Computed values

Calculations on ordered Al0.5Ga0.5Bi (No. 123) with PET-OMAD-S (machine-learned potential) yield a lowest zone-center optical phonon frequency (negative if imaginary) of -51.87 cm-1.
Calculations on O6 Pb1 Sc2 Zn1 (No. 187) with SevenNet-l3i5 (machine-learned potential) yield a lowest zone-center optical phonon frequency (negative if imaginary) of -90.79 cm-1.
With PET-OMAD-S (machine-learned potential), we obtain for Pb1 Si5 (No. 10) a lowest zone-center optical phonon frequency (negative if imaginary) of 33.47 cm-1.
With Tersoff (force field), we obtain for silica (No. 182) (+1.2% equibiaxial strain in (0001)) a lowest zone-center optical phonon frequency (negative if imaginary) of -188.6 cm-1.
Calculations on WP (P-6m2) with GGA-PBE yield a lowest zone-center optical phonon frequency (negative if imaginary) of 389.1 cm-1.
With GGA-PBE, we obtain for ordered InAs0.75P0.25 (No. 215) (remark: doubtful) a lowest zone-center optical phonon frequency (negative if imaginary) of 51.20 cm-1.
With SevenNet-l3i5 (machine-learned potential), we obtain for AlAgCu2 (P2/m) a lowest zone-center optical phonon frequency (negative if imaginary) of 59.66 cm-1.
With PET-OMAD-S+D3(BJ) (machine-learned potential), we obtain for a two-dimensional structure of Hf3 S5 Se1 (in-plane strain: +1.5%, biaxial) a lowest zone-center optical phonon frequency (negative if imaginary) of 49.07 cm-1.
Calculations on wurtzite SiGe (P63mc) (-2.25% uniaxial strain along [1-100], other dimensions held) with DFT-LDA yield a lowest zone-center optical phonon frequency (negative if imaginary) of 70.18 cm-1.
Calculations on rhombohedral potassium niobate (No. 160) (+0.8% equibiaxial strain in (0001)) with PET-OMAD-S (machine-learned potential) yield a lowest zone-center optical phonon frequency (negative if imaginary) of 167.4 cm-1.
Calculations on ferroelectric cesium dihydrogen phosphate (-1.6% equibiaxial strain in (001)) with r²SCAN yield a lowest zone-center optical phonon frequency (negative if imaginary) of 44.70 cm-1, an average electronic part of the relative permittivity of 2.341 and a mean long-wavelength refractive index of 1.530. In experiments on unstrained CsH2PO4 (P21/m), the refractive index is 1.524 (at 589 nm, greatest principal value, optical microscopy).
With vdW-DF, we obtain for CuAu-ordered Ga0.5Al0.5N (No. 115) a lowest zone-center optical phonon frequency (negative if imaginary) of 248.6 cm-1.
Calculations on Na4VO4 (I-4) with PET-OMat-S (machine-learned potential) yield a lowest zone-center optical phonon frequency (negative if imaginary) of 123.8 cm-1.
With GGA-PBEsol, we obtain for Al1 Co1 Ir1 Ti1 (No. 99) a lowest zone-center optical phonon frequency (negative if imaginary) of 153.4 cm-1.
With PET-OMat-S (machine-learned potential), we obtain for olivine lithium iron arsenate (No. 62) (remark: not the ground state) a lowest zone-center optical phonon frequency (negative if imaginary) of 44.47 cm-1.
With GFN1-xTB (tight binding), we obtain for B3P2As (I-4m2) (-0.5% uniaxial strain along [100]) a lowest zone-center optical phonon frequency (negative if imaginary) of 190.7 cm-1.